| Formula | System | Theory | Remark | Bader effective charge of that O [e] |
|---|---|---|---|---|
| O interstitial in amorphous In-Ga-Zn-O (In:Ga:Zn = 2:3:1) | total charge -1, r(O–Ga) = 1.88 Å, r(O–In) = 2.17 Å and 2.35 Å | DFT-r2SCAN | a learned potential made the glass; a lower form of another sort isn't counted | -0.92 |
| O interstitial in amorphous In-Ga-Zn-O (In:Ga:Zn = 4:1:1) | q = -1, d(O–In) = 2.24, 2.35, 2.45 Å | DFT-r2SCAN | a learned potential made the glass | -0.88 |